With HSEsol, we obtain for Li4Cd2SnGeO8 [Pm] a magnetic moment of 0.00 Bohr magnetons per atom. With DFT-r2SCAN, we obtain for Sc4KGeS4 [R-3m] a volume per atom of 20.5 Å³ per atom. Calculations on ZnAu2IrZr2 [Amm2] with DFT (LDA) yield a shear modulus of 60 GPa and a modulus of elasticity in tension of 162 GPa. Calculations on ordered InSb0.5As0.5 [P4_12_12] with r2SCAN+rVV10 yield a formation energy per atom of -0.19 eV per atom. Calculations on the (213) Au2CuO4 surface [I4_1/a] with r2SCAN+U+rVV10 (remark: may be polar) yield a surface formation energy of 1.60 J/m^2. With r2SCAN+rVV10, we obtain for IrMgBa [P4/nmm] a shear modulus of 23 GPa and a modulus of elasticity in tension of 59 GPa. With DFT-r2SCAN, we obtain for Ti3CaSr2O9 [P4/mmm] a formation energy per atom of -3.44 eV per atom. Calculations on ordered Ga0.5Al0.5Te [Cm] with the study of doping limits (r2SCAN+rVV10, against HSE06's band edges) yield a lowest Fermi level attainable by p-type doping, referenced to the VBM of -0.37 eV. With DFT-r2SCAN, we obtain for YB3O6 [P1] a volume per atom of 11.5 Å³ per atom. With DFT-r2SCAN, we obtain for TiPt3Ca4O12 [R-3] a volume per atom of 12.6 Å³ per atom. Calculations on Cu2Si2O5 [I422] with r2SCAN+U+rVV10 yield a ρ of 3.08 g/cc and an energy relative to competing phases of 108 meV atom⁻¹. With r2SCAN+rVV10, we obtain for the (001) surface of NaTiSiSb [P4/nmm] a work function φ of 2.83 eV.